Relaxed structures from a DFT study of one impact of a neutral 50 eV Ar atom on bare TiN(100); incident along the normal, aimed at a point 0.1 Å from the highest Ti atom, on a line that passes 0.10 Å from Ti 0.2 Å below the top and 0.10 Å from N 2.2 Å below the top

They can include metastable forms, forms that only their symmetry keeps from distorting, and reference structures, such as a clean host or a free molecule. Many lattices were held, and may come from another functional. Learned potentials proposed many of the starting structures, and made any amorphous part.

A slab after an impact (100 N and 100 Ti atoms), relaxed in r2SCAN with the first 40 atoms held:
200
Lattice="12.673 4.2243 0 -4.2243 12.673 0 0 0 22.5" pbc="T T F"
N 0 0 2
Ti 0 2.112 2
N 2.112 2.112 2
Ti 4.224 2.112 2
N 6.337 2.112 2
N 0 4.224 2
Ti 2.112 4.224 2
N 4.224 4.224 2
Ti 6.337 4.224 2
N 8.449 4.224 2
Ti 10.561 4.224 2
N -2.112 6.337 2
Ti 0 6.336 2
N 2.112 6.337 2
Ti 4.224 6.336 2
N 6.337 6.337 2
Ti 8.449 6.336 2
N 10.561 6.337 2
Ti -2.112 8.449 2
N 0 8.449 2
Ti 2.112 8.449 2
N 4.224 8.449 2
Ti 6.337 8.449 2
N 8.449 8.449 2
Ti 10.561 8.449 2
N -2.112 10.561 2
Ti 0 10.561 2
N 2.112 10.561 2
Ti 4.224 10.561 2
N 6.336 10.561 2
Ti 8.449 10.561 2
Ti -2.112 12.673 2
N 0 12.673 2
Ti 2.112 12.673 2
N 4.224 12.673 2
Ti 6.336 12.673 2
N 8.449 12.673 2
Ti 4.224 14.785 2
N 6.336 14.785 2
Ti 8.449 14.785 2
N 4.229 14.791 3.879
N 0 2.124 4.029
N 4.203 2.114 4.044
Ti 6.274 2.101 4.033
N 2.12 4.224 4.037
N 6.334 4.214 4.04
N 10.569 4.238 3.981
N -0.002 6.337 4.037
N 4.23 6.33 4.043
N 8.454 6.345 4.041
N 2.118 8.444 4.035
N 6.337 8.447 4.047
N -2.116 8.453 4.038
N 10.561 8.464 4.026
N 4.226 10.536 4.038
N -0.001 10.555 4.03
N 8.449 10.563 4.045
N 2.088 12.639 4.014
Ti 4.214 12.612 4.036
N -2.106 12.673 4.033
N 6.327 12.67 4.048
N 8.456 14.791 4.043
Ti 2.112 2.115 4.078
Ti 0.011 4.246 4.08
Ti 4.234 4.222 4.086
Ti 8.432 4.274 4.056
Ti 2.108 6.336 4.084
Ti 6.347 6.332 4.092
Ti -2.112 6.357 4.088
Ti 10.564 6.359 4.069
Ti 0.003 8.43 4.082
Ti 4.236 8.436 4.085
Ti 8.438 8.442 4.075
Ti 2.112 10.547 4.087
Ti -2.124 10.556 4.079
Ti 6.341 10.565 4.081
Ti -4.204 12.668 4.063
Ti -0.002 12.68 4.075
Ti 8.437 12.686 4.088
Ti 6.382 14.774 4.06
Ti 3.915 14.45 5.791
Ti 10.691 4.362 6.022
N 8.493 4.261 6.088
N 6.363 14.833 6.113
Ti 0.011 2.112 6.225
N 2.121 2.119 6.184
Ti 4.23 2.094 6.213
N 6.236 2.08 6.18
N 0.002 4.233 6.179
Ti 2.119 4.205 6.209
N 4.249 4.222 6.198
Ti 0.001 6.343 6.206
N 2.131 6.323 6.18
Ti 4.258 6.333 6.221
N 6.344 6.326 6.22
Ti 8.436 6.372 6.197
N 10.57 6.379 6.2
Ti 2.113 8.445 6.208
N 4.23 8.443 6.188
Ti 10.541 8.441 6.198
Ti -2.119 8.456 6.213
N -0.002 8.459 6.177
Ti 6.364 8.456 6.229
N 8.459 8.464 6.203
N 2.112 10.535 6.183
N -2.105 10.562 6.194
Ti 0.005 10.576 6.21
Ti 4.241 10.557 6.218
N 6.337 10.583 6.204
Ti 8.425 10.569 6.21
N 10.557 10.564 6.179
N 4.202 12.554 6.184
N -4.192 12.68 6.199
Ti -2.124 12.687 6.213
N -0.024 12.664 6.184
N 8.447 12.686 6.218
Ti 8.463 14.792 6.199
Ti 6.387 4.198 6.29
Ti 2.067 12.632 6.251
Ti 6.323 12.701 6.289
Ti 4.918 15.526 7.268
N 10.5 4.167 8.198
N -0.017 2.104 8.325
Ti 2.081 2.1 8.299
N 4.261 2.125 8.331
Ti 0.013 4.222 8.288
N 2.12 4.221 8.311
Ti 4.24 4.235 8.326
N -0.005 6.329 8.3
N 4.235 6.326 8.32
Ti -2.105 6.386 8.28
Ti 2.107 6.357 8.276
Ti 0.027 8.437 8.276
Ti 4.227 8.41 8.291
Ti 8.444 8.432 8.342
N -2.103 8.469 8.319
N 2.129 8.464 8.304
N 6.335 8.462 8.336
N 10.568 8.455 8.315
Ti -2.127 10.563 8.323
N 0.012 10.572 8.316
Ti 2.134 10.56 8.288
N 4.235 10.592 8.345
Ti 6.35 10.596 8.339
N 8.458 10.571 8.32
N -2.107 12.668 8.318
Ti 0.037 12.699 8.3
Ti 8.436 12.705 8.348
N 6.395 4.246 8.436
Ti 12.612 4.223 8.375
Ti 6.365 6.324 8.353
Ti 10.551 6.265 8.369
N 8.465 6.387 8.371
N 2.145 12.689 8.356
N 6.349 12.735 8.433
Ti 4.257 12.8 8.36
Ti 2.246 14.815 8.358
N 8.498 14.804 8.359
Ti 8.473 4.421 8.887
Ti 6.534 14.798 8.86
N 4.308 14.867 8.96
Ti -0.062 2.052 10.322
Ti 4.225 2.089 10.321
Ti 2.108 4.203 10.299
Ti 0.016 6.345 10.288
Ti 4.195 6.369 10.318
Ti -2.087 8.452 10.314
Ti 2.106 8.451 10.293
Ti 6.327 8.467 10.331
Ti 10.572 8.487 10.3
Ti 4.203 10.545 10.327
Ti 0.02 10.568 10.299
Ti 8.486 10.557 10.326
Ti -2.071 12.691 10.307
Ti 2.126 12.688 10.349
N 10.57 6.493 10.441
N 2.122 2.117 10.477
N -0.003 4.241 10.457
N 4.176 4.227 10.519
Ti 6.216 4.241 10.46
N 2.1 6.337 10.472
N -2.091 6.36 10.472
Ti 8.465 6.367 10.466
N 0.009 8.46 10.475
N 4.209 8.457 10.49
N 8.467 8.478 10.511
N 6.346 10.518 10.543
N -2.068 10.573 10.495
N 2.117 10.558 10.473
Ti 6.358 12.554 10.457
N 8.497 12.639 10.541
N -4.072 12.685 10.451
N 0.028 12.675 10.487
Ti 8.479 14.817 10.453
N 6.276 2.107 10.596
N 6.289 6.367 10.551
N 4.227 12.598 10.598
N 8.257 4.236 10.838
N 6.358 14.592 10.823
Ti 4.319 14.873 10.781
